According to binary-encounter-Bethe (BEB) theory on G0W0 levels//ωB97X-D3(BJ), gaseous CrCl3 (name: chromium trichloride) (remark: not checked against measurements) has a peak electron-impact TICS of 13.2 Å² and an electron energy E_max at peak ionization cross section of 74 eV.
At the binary-encounter-Bethe (BEB) theory on G0W0 levels//ωB97X-D3(BJ) level, gaseous Nb(NH2) (name: amidoniobium) (remark: not checked against measurements) shows a peak electron-impact TICS of 10.9 Å² and an electron energy E_max at peak ionization cross section of 58 eV.